Computed values

According to ωB97M-V//r²SCAN+rVV10 with a CCSD(T) cluster correction, the etch step (*O)2Si(OH)2 + H2O(g) + H2O(g) → (*O)Si(OH)3 + *OH + H2O(g) (H2O breaking the Si-O back bond, with a second H2O as the proton's relay) on amorphous SiO2 with 4.1 OH per nm² (at a site where one Si atom starts bonded to O at 1.60, O at 1.63, O at 1.64, O at 1.64 Å, 1.45 nm² cell) (remark: r2SCAN+rVV10 missed its lab check on barriers; a higher saddle may lie on the way; one patch of a glass that a learned potential made; one site of one small amorphous model; the surface is metastable, as it has a lower form) has a barrier for the reverse step, starting from the adsorbed products of 0.89 eV.